DFT results

r²SCAN gives Sr2Ta5O9 (P4/mmm) an average volume per atom of 13 Å³ per atom.
r²SCAN+D4 gives the (10-17) surface of Ac2Ga2Te (R-3m) a work function of 3.0 eV.